Computed values

Compound	Symmetry	Case	Method	Remark	Result
the aqueous cleavage of the Si-Si bond of SiH(OH)-SiH2 in the ring SiH(OH)(SiH2)4 (a cluster model of amorphous silicon) by water	-	3 further explicit waters, in pure water, direct path with no adduct	r²SCAN-D4/SMD//B3LYP-D4	this method missed its lab check; the change with temperature is unreliable	log10 k (Eyring, per bond, k in s⁻¹, 80 °C, pure water) -0.9; log10 k (Eyring, per bond, k in s⁻¹, 160 °C, pure water) 0.0
Ga-N scission by HOAc (aqueous, GaN modeled as the cluster Ga(OH)2(H2O)-NHGa(OH)2(H2O))	-	with 3 extra explicit water molecules and 1 M etchant, route where the new group first attaches to the metal	r²SCAN-D4/SMD//B3LYP-D4	this method missed its lab check; the change with temperature is unreliable; the metal has fewer neighbors than in many solids, so may react far more easily than its film; the metal may hold too few waters; ωB97M-V's barriers on metals are below measured ones; forms with a further bridge, which can be much lower, were left out	decadic logarithm of the Eyring–Polanyi rate per bond in s⁻¹ at 80 °C with etchant at 1 mol dm⁻³ 6.3
B–N bond cleavage in adsorbed BN on Mo(321), leaving B* and N*	-	-	r²SCAN+rVV10//rev-vdW-DF2	not checked against measurements	reaction energy E_rxn, non-interacting separate adsorbates 0.63 eV
a-SiOCN containing 11 at.% H (Si40O40N18C10H14 cell)	-	one CO molecule, at one cell's bottleneck, in a ring of 9 Si, 3 C, 3 N and 3 O atoms, centred 2.23 Å from the nearest atom of the undisturbed glass, closest contact O to H 2.38 Å	r²SCAN+rVV10	not checked against measurements; the glass is a bond-switching model; for the intact gas, which may also react with the glass; the barrier is only a lower bound for its path	bottleneck energy of the easiest permeation path through the glass, relative to the permeant in vacuum 0.66 eV; bottleneck energy of the easiest diffusion path through the glass, relative to the most stable site 1.01 eV; permeation-barrier zero-point correction ΔE_ZPE 0.05 eV
outward diffusion of N at the Si-terminated MnP-type RhSi(011) surface	-	axes b < a < c, 1.3 N atoms/nm², from its most stable site up to 2.15 Å deep to that on the surface	rev-vdW-DF2 + harmonic transition-state theory	not checked against measurements	rate constant at 200 °C expressed as log₁₀(k/s⁻¹) 7.6; rate constant at 300 °C expressed as log₁₀(k/s⁻¹) 8.6; rate constant at 400 °C expressed as log₁₀(k/s⁻¹) 9.3
ruthenium aluminide	Pm-3m	isolated [110] wire in vacuum, 1.52 nm in diameter,, 58-atom Al29Ru29 repeat unit	DFT-r2SCAN	magnetic here, unlike the bulk, perhaps spuriously; functionals differ widely on its moments	largest local magnetic moment on any atom 1.57 μ_B; lowest signed atom-resolved magnetic moment (positive along the largest moment) -0.40 μ_B; signed sum of atomic magnetic moments in the 58-atom cell 5.90 μ_B
the aqueous cleavage of the Si-N bond of SiF3-NHSiH3 (a cluster model of silicon nitride) by water (helped by H2PO4⁻)	-	3 further explicit waters, etchant at 1 mol/L, associative path	PBE0-D3(BJ)/SMD//B3LYP-D4	this method missed its lab check	Gibbs free energy of the third intermediate (adduct) relative to the separated reactants at 25 °C -27.2 kJ/mol; free energy of the adduct INT4 relative to the isolated reactants at 25 °C -36.7 kJ/mol; relative Gibbs energy of transition state 5 (Si–O scission, 25 °C, separated reactants = 0) 6.8 kJ/mol; free energy of intermediate 5 (adduct) at 25 °C with respect to the separated reactants -17.7 kJ/mol; Gibbs energy of the sixth transition state relative to the separated reactants (Si-O forms, 25 °C) 3.8 kJ/mol; G_rel of intermediate 6 (adduct, 25 °C, zero at isolated reactants) -21.5 kJ/mol
rock-salt tantalum monocarbide	-	vacancy on the carbon sublattice next to an oxygen dopant on a carbon site, in the energetically most favorable arrangement on its migration route	RPBE	not checked against measurements	relaxation volume 0.0 Å³